First-principles data

At the r2SCAN level, TaN [Fm-3m] (in tension along [111], other stresses relaxed) (remark: in r2SCAN the structure is unstable, or nearly so, even before it's strained) shows a length of the most stretched Ta–N bond at 12.5% tensile strain of 2.226 Å, a length of the most stretched Ta–N bond at 15% tensile strain of 2.236 Å, a length of the most stretched Ta–N bond at 17.5% tensile strain of 2.249 Å, a length of the most stretched Ta–N bond at 20% tensile strain of 2.264 Å, a length of the most stretched Ta–N bond at 22.5% tensile strain of 2.280 Å and a length of the most stretched Ta–N bond at 25% tensile strain of 2.298 Å.